DFT results

Formula; Space group; System; Functional; Theoretical band gap [eV]
AuCuSn2; P-3m1; (10-10) slab, 11.0 Å thick; PBE+D3; 0.00